Computed values

Formula; System; Theory; Remark; Result
F-43m InP containing 3.1×10²⁰ cm⁻³ of Se_P defects (1.56% of P sites); periodic array of neutral dopants, at the undoped r2SCAN+rVV10 lattice, no spin-orbit coupling; LAK on r²SCAN geometries; "not checked against measurements; the sampled k-points may miss some valleys"; height of the Fermi level above the conduction band bottom in the undoped crystal with the same free-electron density and a uniform neutralising background 0.728 eV
F-43m 3C-SiC with P impurities filling 3.12% of the Si sites (N_P = 1.5×10²¹ cm⁻³); periodic array of neutral dopants, at the undoped r2SCAN lattice, no spin-orbit coupling; DFT (r2SCAN); not checked against measurements; Fermi level relative to the conduction band minimum 0.626 eV
c-Si (Fd-3m) containing 1.5×10²¹ Sb atoms per cm³ on lattice sites (3.12 at.%); periodic array of neutral dopants, at the undoped r2SCAN lattice, no spin-orbit coupling; TASK on r²SCAN geometries; not checked against measurements; Fermi level relative to the conduction band minimum 0.383 eV
β-Ga₂O₃ (C2/m) with 4.17% Ge occupancy of the Ga sublattice (N_Ge = 1.6×10²¹ cm⁻³); periodic array of neutral dopants, site beside 4 O, at the undoped r2SCAN lattice, site symmetry m, no spin-orbit coupling; HSE06 on r²SCAN geometries; "not checked against measurements; another form is close in energy, and other methods may prefer it"; "penetration of the Fermi level into the rigid conduction band of the undoped host filled with as many electrons 1.371 eV; rigid-band density of states at the Fermi level of the undoped host at the same electron concentration 2.2e+21 per eV per cm³"
InGaZnO₄ (space group R3m) doped with 1.4×10²¹ cm⁻³ F on 2.78% of the O sites; crystal with Ga and Zn in separate layers, periodic array of neutral dopants, site beside 1 Ga and 3 Zn, at the undoped r2SCAN lattice, site symmetry m, no spin-orbit coupling; HSE06 on r²SCAN geometries; "not checked against measurements; another form is close in energy, and other methods may prefer it"; Fermi level relative to the conduction band minimum 1.362 eV
InP (F-43m) with S on 6.25% of the P sites (1.2×10²¹ cm⁻³); periodic array of neutral dopants, at the undoped r2SCAN+rVV10 lattice, no spin-orbit coupling; TASK on r²SCAN geometries; not checked against measurements; "penetration of the Fermi level into the rigid conduction band of the undoped host filled with as many electrons 0.859 eV; rigid-band density of states at the Fermi level of the undoped host at the same electron concentration 6e+21 per eV per cm³"
β-Ga2O3 (C2/m) with Si on 8.33% of the Ga sites (3.2×10²¹ cm⁻³); periodic array of neutral dopants, site beside 4 O, at the undoped r2SCAN lattice, no spin-orbit coupling; DFT (r2SCAN); not checked against measurements; "penetration of the Fermi level into the rigid conduction band of the undoped host filled with as many electrons 1.895 eV; rigid-band density of states at the Fermi level of the undoped host at the same electron concentration 3.6e+21 per eV per cm³"
ZnO (P63mc) at a doping level of 2.6×10²¹ cm⁻³ (6.25% substitution of Zn by Ga); periodic array of neutral dopants, at the undoped r2SCAN lattice, no spin-orbit coupling; TASK on r²SCAN geometries; not checked against measurements; "penetration of the Fermi level into the rigid conduction band of the undoped host filled with as many electrons 1.711 eV; rigid-band density of states at the Fermi level of the undoped host at the same electron concentration 3.2e+21 per eV per cm³"
β-Ga₂O₃ (C2/m) with 2.78% H occupancy of the O sublattice (N_H = 1.6×10²¹ cm⁻³); periodic array of neutral dopants, site beside 3 Ga (1 of them tetrahedral), at the undoped r2SCAN lattice, site symmetry m, no spin-orbit coupling; TASK on r²SCAN geometries; "not checked against measurements; another form is close in energy, and other methods may prefer it"; height of the Fermi level above the conduction band bottom in the undoped crystal with the same free-electron density and a uniform neutralising background 1.288 eV
SnO2 (P42/mnm) with H on 3.12% of the O sites (1.7×10²¹ cm⁻³); periodic array of neutral dopants, at the undoped r2SCAN lattice, no spin-orbit coupling; HSE06 on r²SCAN geometries; not checked against measurements; "penetration of the Fermi level into the rigid conduction band of the undoped host filled with as many electrons 1.620 eV; rigid-band density of states at the Fermi level of the undoped host at the same electron concentration 2.1e+21 per eV per cm³"
InGaZnO₄ (space group R3m) doped with 3.1×10²¹ cm⁻³ Ta on 25% of the In sites; crystal with Ga and Zn in separate layers, periodic array of neutral dopants, at the undoped r2SCAN lattice, no spin-orbit coupling; LAK on r²SCAN geometries; not checked against measurements; height of the Fermi level above the conduction band bottom in the undoped crystal with the same free-electron density and a uniform neutralising background 1.961 eV
4H-SiC (P63mc) at a substitutional P doping level of 7.6×10²⁰/cm³ (1.56% of C lattice sites); periodic array of neutral dopants, site beside 4 Si (hexagonal), at the undoped r2SCAN lattice, site symmetry 3m, no spin-orbit coupling; TASK on r²SCAN geometries; "not checked against measurements; another form is close in energy, and other methods may prefer it"; height of the Fermi level above the conduction band bottom in the undoped crystal with the same free-electron density and a uniform neutralising background 0.337 eV